Computed values

Sr2Sb2Te in I4/mmm, (100) surface, 6.4 Å thick layer by hybrid DFT (HSE06) (remark: doubtful) → density of states within about 0.2 eV of the Fermi level 0.246 states/eV per atom
Pd7Cu5, (100) surface slab, ~7 Å slab cut parallel to {10-10} of the hexagonal parent structure, with Li occupying the outermost Cu sites by hybrid DFT (HSE06) → density of states within about 0.2 eV of the Fermi level 0.342 states/eV per atom
Sr4Mg3 in I4/mmm by DFT (LDA) → density of states within about 0.2 eV of the Fermi level 0.809 states/eV per atom, shear modulus (Hill average) 11.11 GPa, Young's modulus (Hill average) 28.05 GPa, elastic constant C11 29.07 GPa, elastic constant C12 13.61 GPa, elastic constant C13 16.24 GPa
Ti5Te in Cmmm, (100) surface, 6.0 Å thick layer by hybrid DFT (HSE06) → density of states within about 0.2 eV of the Fermi level 0.855 states/eV per atom
Sn2AsTe in R3m by vdW-DF-cx → density of states within about 0.2 eV of the Fermi level 0.523 states/eV per atom, mean Fermi velocity 5.790 10⁵ m/s
Sc5Ru4Rh in P4/mmm, (101) surface, 9.3 Å thick layer by optB88-vdW → density of states within about 0.2 eV of the Fermi level 0.916 states/eV per atom
TaPt2 in Cmcm by hybrid DFT (HSE06) → density of states within about 0.2 eV of the Fermi level 0.283 states/eV per atom
Nb3Se2 in I4/mmm, 2D slab, N = 2 layers by HSE06+D3(BJ) → density of states within about 0.2 eV of the Fermi level 0.294 states/eV per atom
SnTaVS6 in Cm by OFR2 → density of states within about 0.2 eV of the Fermi level 0.237 states/eV per atom, spin polarisation near the Fermi level 73.65 %, largest spin moment on one atom 1.551 μB
Y4Sc3 in I4/mmm, (101) surface, 13.6 Å thick layer by DFT (r2SCAN) → density of states within about 0.2 eV of the Fermi level 1.671 states/eV per atom
ZrIn3 in I4/mmm, (100) surface, 4.2 Å thick layer by DFT-PBEsol → density of states within about 0.2 eV of the Fermi level 0.959 states/eV per atom
AuNiSb in F-43m, (110) surface, 6.4 Å thick layer by hybrid DFT (HSE06) (remark: doubtful) → density of states within about 0.2 eV of the Fermi level 0.425 states/eV per atom